Computed values

HSE12 predicts that CaInPd2 [P4/mmm, no. 123] has a density of states within about 0.4 eV of the Fermi level of 0.245 states/eV per atom.
SevenNet-l3i5 (machine-learned potential) gives Zr6MnIn2 [P-62m, no. 189] an energy of formation of -0.2 eV/atom.